DFT results

1. amorphous indium gallium oxide with an atomic In:Ga ratio of 1:2, In atom (neighbours O at 2.04, 2.13, 2.15 and 2.21 Å; nearest metal In at 3.14 Å; 3.73 Å from the defect) with the most spin in its sphere at an O vacancy holding one H (charge 0; as H on metal; the missing O was bonded to 4 In; nearest metals In at 2.0 Å, In at 2.3 Å, In at 2.4 Å, Ga at 3.4 Å and Ga at 3.6 Å): HSE06 on r²SCAN geometries (remark: not checked against measurements; a learned potential made the glass; it may ionize in a larger cell; this method's Ga and In couplings were 30 to 70% too small in two measured radicals; the isotropic part lacks core polarization; this form is never the stable one in HSE06) isotropic hyperfine constant A_iso of ¹¹⁵In 3711 MHz, weakest principal hyperfine coupling to the indium-115 nucleus 3692 MHz, intermediate-magnitude principal value of the ¹¹⁵In hyperfine tensor 3696 MHz, strongest principal hyperfine coupling to the indium-115 nucleus 3746 MHz
2. INT2 for Sn–O bond cleavage in Sn(OH)3-OSn(OH)3 (SnO2 cluster model) by aqueous HF2⁻, 2 further explicit waters, etchant at 1 mol/L, a path on which the metal first binds the new group; at this point: with the bond whole and a new group other than water on the metal: B3LYP-D4/C-PCM tin–oxygen separation along the bond to the leaving group 2.159 Å
3. clean AlN(11-20), reaction AsH3(g) → AsH2* + H* (dissociative adsorption; AsH2 goes to the Al atom and H to the N atom) at two bonded surface atoms (bare Al and bare N), 1.07 nm² cell: transition-state theory on RPBE//r²SCAN+rVV10 (remark: r2SCAN+rVV10 missed its lab check on barriers; a higher saddle may lie on the way) log10 reaction rate (s⁻¹ per free site, from the gas, 1 Torr, 1100 °C) 0.5, log10 reaction rate (s⁻¹ per free site, from the gas, 1 Torr, 1350 °C) 1.0, log10 reaction rate (s⁻¹ per free site, from the gas, 1 Torr, 1600 °C) 1.4
4. β-Si3N4(0001) with 6.0 NH2 and 6.0 NH per nm², band of the C-C stretch of CH2 bonded to C and Ru (mixed with the umbrella of CH3 bonded to C; scissor of CH2 bonded to C and Ru; the higher in wavenumber of 2 such; one mode per cell) at the reacting site after the step Ru(dmbd)(CO)3 → Ru(dmbd)(CO)2* + CO (dmbd = 2,3-dimethylbutadiene), 1.5 nm² cell: DFT (PBEsol) (remark: the product may have lower forms) average bond length for the stretching mode 1.446 Å